We ran DFT (r2SCAN) on K3SbSe4 (R3c) and found that its formation enthalpy is -1.03 eV/atom.
When Bi8FeSb3S16Br4 (P-1) is calculated with r2SCAN+rVV10, the formation enthalpy is -0.47 eV/atom.